First-principles data

1. TaPd₅Ag₂ [I4/mmm, #139]: r2SCAN mean Bader basin volume (Ta) 12.8 Å³, mean Bader basin volume (Pd) 16.0 Å³, mean Bader basin volume (Ag) 16.1 Å³